DFT results

Crystal & Space group & Method & Remark & E − E(P6̄2m order, 0% unlike pairs) [meV per atom] \\
\hline
MnGa₂Al₆ & #190 & HSE06 & doubtful: it includes the strain energy of another functional's geometry & 94.25 \\
Sc6ZnS2 & P-6 & PET-OMat-S (machine-learned potential) & - & -65.26 \\